Simulation summary

| Crystal | Symmetry | System | Functional | Remark | Result |
|---|---|---|---|---|---|
| Ag6BiSbSe6 | R3 | +4.5% shear strain between [11-20] and [1-100] | GGA-PBE | - | hole mass (harmonic mean over directions) 0.611 m_e; energy relative to the unstrained cell -0.167 meV/atom; shear stress 0.233 GPa |
| ordered NbAs$_{0.25}$P$_{0.75}$ | Pmm2 | - | DFT-LDA | doubtful: it includes the strain energy of another functional's geometry | formation energy -1.0 eV/atom |
| MoW$_{2}$S$_{6}$ | - | 2D slab, uniaxial ε = +4.8% along the shortest lattice translation | GGA-PBEsol | - | ionization energy 5.8 eV |
| CdZn2S3 | P3m1 | +2.4% biaxial strain in the (0001) plane | PBE0 | - | theoretical band gap 3.1 eV |